Computed values

Ba2Ca(BO3)2 (C2/m, No. 12) | r2SCAN | crystal density: 4.72 g/cc | E_compound − E_competing phases: -35 meV/atom | cohesive energy per atom: 6.34 eV per atom
Ba4Ir2O9 (P321, No. 150) | r2SCAN | crystal density: 7.15 g/cc | E_compound − E_competing phases: 0 meV/atom | cohesive energy per atom: 5.30 eV per atom
Y2ZrN3 (P-3m1, No. 164) | r2SCAN | crystal density: 6.33 g/cc | E_compound − E_competing phases: 6 meV/atom | N(EF): 0.18 per eV per atom
Ni3Pd7 (C2/m, No. 12) | r2SCAN | crystal density: 11.00 g/cc | cohesive energy per atom: 4.25 eV per atom
Rh3Sn (P63/mmc) | r2SCAN | crystal density: 11.74 g/cc | E_compound − E_competing phases: 21 meV/atom | cohesive energy per atom: 5.16 eV per atom | N(EF): 0.79 per eV per atom
K2SO4 (Pnma) | r2SCAN | crystal density: 2.69 g/cc | E_compound − E_competing phases: -201 meV/atom | cohesive energy per atom: 4.34 eV per atom [measured: density 2660 kg/m³ (323 to 373 K)]
RhAl8 (I4/mmm, No. 139) | r2SCAN | crystal density: 3.85 g/cc | E_compound − E_competing phases: 89 meV/atom | cohesive energy per atom: 4.02 eV per atom | N(EF): 0.50 per eV per atom
molybdenum(III) oxide (R-3c, No. 167) | r2SCAN | crystal density: 7.62 g/cc | E_compound − E_competing phases: 27 meV/atom | cohesive energy per atom: 5.83 eV per atom | N(EF): 0.12 per eV per atom
Gd2Fe2I (P63/mmc, No. 194) | r2SCAN | crystal density: 7.42 g/cc | E_compound − E_competing phases: 16 meV/atom | cohesive energy per atom: 4.17 eV per atom | N(EF): 0.68 per eV per atom
Ni2V2O7 (P21/c) | r2SCAN+U | crystal density: 4.40 g/cc | E_compound − E_competing phases: -5 meV/atom
Ge2AsS2 (C2/m, No. 12) | rev-vdW-DF2 | crystal density: 3.94 g/cc | E_compound − E_competing phases: 157 meV/atom | N(EF): 0.20 per eV per atom
Ti4TaRe (C2/m) | r2SCAN | crystal density: 9.33 g/cc | E_compound − E_competing phases: 18 meV/atom | cohesive energy per atom: 5.88 eV per atom | N(EF): 0.94 per eV per atom
CaPd5As2 (Immm, No. 71) | r2SCAN | crystal density: 8.51 g/cc | E_compound − E_competing phases: 34 meV/atom | N(EF): 0.65 per eV per atom
LiAl3P2Se2 (P-4m2) | r2SCAN | crystal density: 2.94 g/cc | cohesive energy per atom: 4.02 eV per atom
MnFe (Pmma, No. 51) | r2SCAN | crystal density: 6.88 g/cc | E_compound − E_competing phases: 138 meV/atom | cohesive energy per atom: 3.81 eV per atom | N(EF): 0.57 per eV per atom
BaSnTeO6 (P312, No. 149) | r2SCAN | crystal density: 5.56 g/cc | E_compound − E_competing phases: -33 meV/atom | cohesive energy per atom: 4.69 eV per atom
ZrTiTe3 (P21/m, No. 11) | r2SCAN | crystal density: 6.33 g/cc | E_compound − E_competing phases: 20 meV/atom | cohesive energy per atom: 4.39 eV per atom | N(EF): 0.45 per eV per atom
YPt2In (P63/mmc, No. 194) | r2SCAN+rVV10 | crystal density: 12.37 g/cc | E_compound − E_competing phases: -25 meV/atom | cohesive energy per atom: 5.87 eV per atom | N(EF): 0.56 per eV per atom
CaPb3Te4 (R-3m, No. 166) | r2SCAN+rVV10 | crystal density: 7.20 g/cc | E_compound − E_competing phases: 15 meV/atom | cohesive energy per atom: 3.53 eV per atom
LaPt3P (I4mm, No. 107) | r2SCAN | crystal density: 13.69 g/cc | E_compound − E_competing phases: 33 meV/atom | cohesive energy per atom: 5.97 eV per atom | N(EF): 0.46 per eV per atom
perovskite TlCrO3 | r2SCAN+U | crystal density: 9.11 g/cc | E_compound − E_competing phases: 50 meV/atom
Ni2HfSi (Pnma, No. 62) | r2SCAN | crystal density: 10.10 g/cc | E_compound − E_competing phases: 47 meV/atom | cohesive energy per atom: 5.86 eV per atom | N(EF): 0.44 per eV per atom
La3Ag4Sn4 (Immm, No. 71), no spin | r2SCAN | crystal density: 7.87 g/cc | cohesive energy per atom: 3.95 eV per atom | N(EF): 0.247 per eV per atom
CsRbSe3 (Cmc21, No. 36) | r2SCAN+rVV10 | crystal density: 4.33 g/cc | E_compound − E_competing phases: -4 meV/atom | cohesive energy per atom: 2.94 eV per atom
Ta3CoAl2C (Fd-3m) | r2SCAN | crystal density: 11.56 g/cc | E_compound − E_competing phases: -44 meV/atom | cohesive energy per atom: 6.81 eV per atom | N(EF): 0.38 per eV per atom
NaAlTiO4 (Pmc21, No. 26) | r2SCAN | crystal density: 3.96 g/cc | E_compound − E_competing phases: 23 meV/atom | cohesive energy per atom: 5.99 eV per atom
TiPN3 (C2/c), no spin | r2SCAN | crystal density: 3.83 g/cc | cohesive energy per atom: 5.58 eV per atom
MnCu5 (C2/m, No. 12) | r2SCAN | crystal density: 8.61 g/cc | E_compound − E_competing phases: 26 meV/atom | cohesive energy per atom: 3.79 eV per atom | N(EF): 0.35 per eV per atom
rhombohedral bismuth ferrite (R3c, No. 161) | r2SCAN | crystal density: 8.34 g/cc | E_compound − E_competing phases: 8 meV/atom | cohesive energy per atom: 4.57 eV per atom [measured: density 8.331 g/cm³ (perovskite, from unit-cell volume)]
pyrochlore Ho2V2O7 | r2SCAN+U+rVV10 | crystal density: 7.36 g/cc | E_compound − E_competing phases: 30 meV/atom
ThFeCo4 (P-6m2, No. 187) | r2SCAN | crystal density: 10.03 g/cc | E_compound − E_competing phases: 90 meV/atom | cohesive energy per atom: 4.97 eV per atom | N(EF): 1.39 per eV per atom
SrBe3O4 (P-62c, No. 190) | r2SCAN | crystal density: 3.65 g/cc | E_compound − E_competing phases: -10 meV/atom | cohesive energy per atom: 6.06 eV per atom